When HfCo2Si2 (I4/mmm, no. 139) (r2SCAN lattice parameters and atomic positions) is calculated with LAK + Boltzmann transport with a constant relaxation time (remark: the same calculation in r2SCAN missed its lab check on Hall coefficients for a constant mean free path; a component's sign depends on the scattering that is assumed), the ordinary RH at 295 K (H ∥ a, low-field limit, negative if electron-like) is 1.44 ×10⁻¹⁰ m³/C, the RH (ordinary, B → 0, B ∥ c, T = 295 K, negative if electron-like) is 1.26 ×10⁻¹⁰ m³/C and the orientation-averaged normal Hall coefficient at 295 K (low field, negative for n-type conduction) is 1.38 ×10⁻¹⁰ m³/C.